Crystal & Symmetry & System & Functional & Remark & Result \\
\hline
BS2F3 & C2/c & holes & HSE06 with spin–orbit coupling & - & S at carrier concentration 1e+18 cm⁻³ and T = 600 K 751 uV/K; S at carrier concentration 1e+19 cm⁻³ and T = 600 K 553 uV/K; S at carrier concentration 1e+20 cm⁻³ and T = 600 K 355 uV/K; S at carrier concentration 1e+21 cm⁻³ and T = 600 K 162 uV/K \\
TlCu₂TaS₄ (thallium copper tantalum sulfide) & Ama2 & hole carriers & r2SCAN with spin–orbit coupling & - & S at carrier concentration 1e+18 cm⁻³ and T = 600 K 730 uV/K; S at carrier concentration 1e+19 cm⁻³ and T = 600 K 532 uV/K; S at carrier concentration 1e+20 cm⁻³ and T = 600 K 335 uV/K; S at carrier concentration 1e+21 cm⁻³ and T = 600 K 146 uV/K \\
Ba₂CaB₂O₆ & C2/m & hole carriers & r2SCAN with spin–orbit coupling & - & S at carrier concentration 1e+18 cm⁻³ and T = 600 K 789 uV/K; S at carrier concentration 1e+19 cm⁻³ and T = 600 K 591 uV/K; S at carrier concentration 1e+20 cm⁻³ and T = 600 K 393 uV/K; S at carrier concentration 1e+21 cm⁻³ and T = 600 K 201 uV/K \\
BiSF & Pnma & electrons & r2SCAN with spin–orbit coupling & - & S at carrier concentration 1e+18 cm⁻³ and T = 600 K -646 uV/K; S at carrier concentration 1e+19 cm⁻³ and T = 600 K -448 uV/K; S at carrier concentration 1e+20 cm⁻³ and T = 600 K -253 uV/K; S at carrier concentration 1e+21 cm⁻³ and T = 600 K -82 uV/K \\
calcium carbodiimide & R-3m & hole carriers & r2SCAN with spin–orbit coupling & - & S at carrier concentration 1e+18 cm⁻³ and T = 600 K 674 uV/K; S at carrier concentration 1e+19 cm⁻³ and T = 600 K 476 uV/K; S at carrier concentration 1e+20 cm⁻³ and T = 600 K 282 uV/K; S at carrier concentration 1e+21 cm⁻³ and T = 600 K 116 uV/K \\
Dy2O2(SO4) & C2/c & electrons & HSE & - & S at carrier concentration 1e+18 cm⁻³ and T = 600 K -606 uV/K; S at carrier concentration 1e+19 cm⁻³ and T = 600 K -408 uV/K; S at carrier concentration 1e+20 cm⁻³ and T = 600 K -219 uV/K; S at carrier concentration 1e+21 cm⁻³ and T = 600 K -67 uV/K \\
barium diazide & P2₁/m & electrons as charge carriers & r2SCAN with spin–orbit coupling & - & S at carrier concentration 1e+18 cm⁻³ and T = 600 K -635 uV/K; S at carrier concentration 1e+19 cm⁻³ and T = 600 K -437 uV/K; S at carrier concentration 1e+20 cm⁻³ and T = 600 K -241 uV/K; S at carrier concentration 1e+21 cm⁻³ and T = 600 K -80 uV/K \\
vacancy-ordered double perovskite cesium hexaiodohafnate & - & electrons as charge carriers & r2SCAN with spin–orbit coupling & - & S at carrier concentration 1e+18 cm⁻³ and T = 600 K -733 uV/K; S at carrier concentration 1e+19 cm⁻³ and T = 600 K -534 uV/K; S at carrier concentration 1e+20 cm⁻³ and T = 600 K -336 uV/K; S at carrier concentration 1e+21 cm⁻³ and T = 600 K -136 uV/K \\
CaCuP & P63/mmc & electrons & HSE06 with spin–orbit coupling & - & S at carrier concentration 1e+18 cm⁻³ and T = 600 K 48 uV/K; S at carrier concentration 1e+19 cm⁻³ and T = 600 K -441 uV/K; S at carrier concentration 1e+20 cm⁻³ and T = 600 K -318 uV/K; S at carrier concentration 1e+21 cm⁻³ and T = 600 K -140 uV/K \\
Na₂ZnS₂ (sodium zinc sulfide) & Ibam & electrons as charge carriers & HSE06 with spin–orbit coupling & - & S at carrier concentration 1e+18 cm⁻³ and T = 600 K -414 uV/K; S at carrier concentration 1e+19 cm⁻³ and T = 600 K -223 uV/K; S at carrier concentration 1e+20 cm⁻³ and T = 600 K -75 uV/K \\
BaF₄ (barium fluoride) & P2₁/m & electrons as charge carriers & r2SCAN with spin–orbit coupling & - & S at carrier concentration 1e+18 cm⁻³ and T = 600 K -880 uV/K; S at carrier concentration 1e+19 cm⁻³ and T = 600 K -682 uV/K; S at carrier concentration 1e+20 cm⁻³ and T = 600 K -483 uV/K; S at carrier concentration 1e+21 cm⁻³ and T = 600 K -282 uV/K \\
GaVO4 & I-4 & electrons & r2SCAN with spin–orbit coupling & - & S at carrier concentration 1e+18 cm⁻³ and T = 600 K -683 uV/K; S at carrier concentration 1e+19 cm⁻³ and T = 600 K -485 uV/K; S at carrier concentration 1e+20 cm⁻³ and T = 600 K -290 uV/K; S at carrier concentration 1e+21 cm⁻³ and T = 600 K -119 uV/K \\
MoW₃Se₄S₄ & P3m1 & electrons as charge carriers & HSE06 with spin–orbit coupling & - & S at carrier concentration 1e+18 cm⁻³ and T = 600 K -559 uV/K; S at carrier concentration 1e+19 cm⁻³ and T = 600 K -361 uV/K; S at carrier concentration 1e+20 cm⁻³ and T = 600 K -169 uV/K; S at carrier concentration 1e+21 cm⁻³ and T = 600 K -64 uV/K \\
PdNaPS₄ & I4/mcm & hole carriers & r2SCAN with spin–orbit coupling & The undoped crystal's own electrons and holes change the coefficient by 10 μV/K or more up to 10¹⁸ per cm³ at 900 K, and the second set's often at heavier doping and lower temperature too. Those values hang on the gap, and on giving electrons and holes the same relaxation time. r2SCAN usually makes a gap too narrow. HSE06 gives these bands a gap of 2.25 eV & S at carrier concentration 1e+18 cm⁻³ and T = 600 K 655 uV/K; S at carrier concentration 1e+19 cm⁻³ and T = 600 K 457 uV/K; S at carrier concentration 1e+20 cm⁻³ and T = 600 K 265 uV/K; S at carrier concentration 1e+21 cm⁻³ and T = 600 K 109 uV/K \\
Cd₃Te₂Se & Cc & electrons as charge carriers & HSE06 with spin–orbit coupling & - & S at carrier concentration 1e+18 cm⁻³ and T = 600 K -295 uV/K; S at carrier concentration 1e+19 cm⁻³ and T = 600 K -126 uV/K \\
ZnCu₂SiTe₂Se₂ & Fmm2 & hole carriers & r2SCAN with spin–orbit coupling & The undoped crystal's own electrons and holes change the coefficient by 10 μV/K or more up to 10¹⁹ per cm³ at 600 K and up to 10¹⁹ at 900 K, and the second set's often at heavier doping and lower temperature too. Those values, of which some even have their sign reversed, hang on the gap, and on giving electrons and holes the same relaxation time. r2SCAN usually makes a gap too narrow. HSE06 gives these bands a gap of 0.85 eV & S at carrier concentration 1e+18 cm⁻³ and T = 600 K 85 uV/K; S at carrier concentration 1e+19 cm⁻³ and T = 600 K 358 uV/K; S at carrier concentration 1e+20 cm⁻³ and T = 600 K 217 uV/K; S at carrier concentration 1e+21 cm⁻³ and T = 600 K 102 uV/K \\
Si₂Se₃S & Cm & electrons as charge carriers & r2SCAN with spin–orbit coupling & - & S at carrier concentration 1e+18 cm⁻³ and T = 600 K -576 uV/K; S at carrier concentration 1e+19 cm⁻³ and T = 600 K -378 uV/K; S at carrier concentration 1e+20 cm⁻³ and T = 600 K -190 uV/K; S at carrier concentration 1e+21 cm⁻³ and T = 600 K -65 uV/K \\
Bi₆MoO₁₂ (bismuth molybdenum oxide) & R-3 & electrons as charge carriers & HSE06 with spin–orbit coupling & - & S at carrier concentration 1e+18 cm⁻³ and T = 600 K -670 uV/K; S at carrier concentration 1e+19 cm⁻³ and T = 600 K -473 uV/K; S at carrier concentration 1e+20 cm⁻³ and T = 600 K -288 uV/K; S at carrier concentration 1e+21 cm⁻³ and T = 600 K -136 uV/K \\
SnHgCu₂Te₂Se₂ & C2 & electrons as charge carriers & r2SCAN with spin–orbit coupling & The undoped crystal's own electrons and holes change the coefficient by 10 μV/K or more up to 10¹⁹ per cm³ at 300 K, up to 10¹⁹ at 600 K and up to 10²⁰ at 900 K, and the second set's often at heavier doping and lower temperature too. Those values hang on the overlap, and on giving electrons and holes the same relaxation time. r2SCAN can close a real gap. HSE06 gives these bands a gap of 0.27 eV & S at carrier concentration 1e+18 cm⁻³ and T = 600 K -71 uV/K; S at carrier concentration 1e+19 cm⁻³ and T = 600 K -86 uV/K; S at carrier concentration 1e+20 cm⁻³ and T = 600 K -95 uV/K \\
Li₂B₂Se₅ & C2/c & electrons as charge carriers & HSE06 with spin–orbit coupling & - & S at carrier concentration 1e+18 cm⁻³ and T = 600 K -566 uV/K; S at carrier concentration 1e+19 cm⁻³ and T = 600 K -368 uV/K; S at carrier concentration 1e+20 cm⁻³ and T = 600 K -182 uV/K; S at carrier concentration 1e+21 cm⁻³ and T = 600 K -50 uV/K \\
tetragonal thallium indium selenide & - & hole carriers & r2SCAN with spin–orbit coupling & The undoped crystal's own electrons and holes change the coefficient by 10 μV/K or more up to 10¹⁸ per cm³ at 900 K, and the second set's often at heavier doping and lower temperature too. Those values hang on the gap, and on giving electrons and holes the same relaxation time. r2SCAN usually makes a gap too narrow. HSE06 gives these bands a gap of 0.89 eV & S at carrier concentration 1e+18 cm⁻³ and T = 600 K 509 uV/K; S at carrier concentration 1e+19 cm⁻³ and T = 600 K 314 uV/K; S at carrier concentration 1e+20 cm⁻³ and T = 600 K 135 uV/K; S at carrier concentration 1e+21 cm⁻³ and T = 600 K 35 uV/K \\
CuAu-type copper indium ditelluride & - & hole carriers & HSE06 with spin–orbit coupling & - & S at carrier concentration 1e+18 cm⁻³ and T = 600 K 526 uV/K; S at carrier concentration 1e+19 cm⁻³ and T = 600 K 336 uV/K; S at carrier concentration 1e+20 cm⁻³ and T = 600 K 160 uV/K; S at carrier concentration 1e+21 cm⁻³ and T = 600 K 56 uV/K \\
MgSnN2 & Pna21 & holes & r2SCAN with spin–orbit coupling & - & S at carrier concentration 1e+18 cm⁻³ and T = 600 K 687 uV/K; S at carrier concentration 1e+19 cm⁻³ and T = 600 K 489 uV/K; S at carrier concentration 1e+20 cm⁻³ and T = 600 K 300 uV/K; S at carrier concentration 1e+21 cm⁻³ and T = 600 K 152 uV/K \\
yttrium triiodide & R-3 & electrons as charge carriers & r2SCAN with spin–orbit coupling & - & S at carrier concentration 1e+18 cm⁻³ and T = 600 K -763 uV/K; S at carrier concentration 1e+19 cm⁻³ and T = 600 K -564 uV/K; S at carrier concentration 1e+20 cm⁻³ and T = 600 K -366 uV/K; S at carrier concentration 1e+21 cm⁻³ and T = 600 K -168 uV/K \\